First-principles data

At the DFT-LDA level, GeBiSbTe4 (R3m, #160) shows a lowest optical phonon at the zone centre (negative if imaginary) of 37.86 cm⁻¹.